r²SCAN+rVV10+SOC predicts that Cd2SbAsS4Br2 (Cm, monoclinic) (remark: doubtful: the cell and its end members may not have kept one structure) has an alloy formation enthalpy from the C2/m parent compounds CdAsS2Br and CdSbS2Br of 3.113 meV atom⁻¹.